DFT results

| Formula | Case | Theory | Remark | Transition level above valence band of 4H-SiC (0/-1) [eV] | Transition level above valence band of 4H-SiC (0/-2) [eV] | Transition level above valence band of 4H-SiC (-1/-2) [eV] |
|---|---|---|---|---|---|---|
| an O vacancy near the interface of nitrided SiO2 on the polar faces of 4H-SiC | 0.6 Å into the amorphous SiO2 from interface 2, the C face, (000-1), of 4H-SiC against nitrided SiO2, at a site bonded to 1 C + 1 Si | HISS | one site in one model; one charge is only metastable; the same calculation in HSE06 missed its lab check | 5.51 | 4.84 | 4.17 |